At the r2SCAN level, Sc<sub>Al</sub> in α-Al<sub>2</sub>O<sub>3</sub> (No. 167) (net charge: -1, unpaired electrons: 1) shows a distance between Sc and its 3 nearest O neighbours of 2.04 Å, a radial force constant k<sub>r</sub> between Sc and each of its 3 nearest O neighbours of 8.6 eV/Å², a Sc–O distance (4th to 6th nearest O atoms) of 2.20 Å and a radial spring constant between scandium and the 4th to 6th closest oxygen atoms of 5.4 eV/Å².